Computed values

AlGaSb$_2$ (R3m, rhombohedral) / r2SCAN meta-GGA / band edge's slope at 300 K (conduction edge at a fixed lattice): -0.11 meV/K / band edge's zero point shift (conduction edge at a fixed lattice): -10 meV / band edge's shift at 300 K (conduction edge at a fixed lattice): -37 meV
Zn$_4$TeSe$_3$ (P$\bar{4}$3m, cubic) / r2SCAN meta-GGA / band edge's slope at 300 K (conduction edge at a fixed lattice): -0.16 meV/K / band edge's zero point shift (conduction edge at a fixed lattice): -23 meV / band edge's shift at 300 K (conduction edge at a fixed lattice): -61 meV
hexagonal diamond Si (P63/mmc) / r2SCAN meta-GGA / band edge's slope at 300 K (valence edge at a fixed lattice): 0.09 meV/K / band edge's zero point shift (valence edge at a fixed lattice): 26 meV / band edge's shift at 300 K (valence edge at a fixed lattice): 41 meV
TiNa$_2$I$_6$ (P2$_1$/c, monoclinic) / r2SCAN meta-GGA / band edge's slope at 300 K (conduction edge at a fixed lattice): -0.29 meV/K / band edge's zero point shift (conduction edge at a fixed lattice): -61 meV / band edge's shift at 300 K (conduction edge at a fixed lattice): -123 meV
calcium indate (Fd$\bar{3}$m, cubic) / r2SCAN meta-GGA / band edge's slope at 300 K (valence edge at a fixed lattice): 0.30 meV/K / band edge's zero point shift (valence edge at a fixed lattice): 237 meV / band edge's shift at 300 K (valence edge at a fixed lattice): 283 meV
BaSi$_7$P$_{10}$ (P1, triclinic) / r2SCAN meta-GGA / band edge's slope at 300 K (conduction edge at a fixed lattice): -0.14 meV/K / band edge's zero point shift (conduction edge at a fixed lattice): -40 meV / band edge's shift at 300 K (conduction edge at a fixed lattice): -65 meV
indium monosulfide (Pnnm, orthorhombic) / r2SCAN meta-GGA / band edge's slope at 300 K (conduction edge at a fixed lattice): -0.38 meV/K / band edge's zero point shift (conduction edge at a fixed lattice): -55 meV / band edge's shift at 300 K (conduction edge at a fixed lattice): -139 meV
niningerite (magnesium sulfide) / r2SCAN meta-GGA / band edge's slope at 300 K (valence edge at a fixed lattice): 0.31 meV/K / band edge's zero point shift (valence edge at a fixed lattice): 133 meV / band edge's shift at 300 K (valence edge at a fixed lattice): 183 meV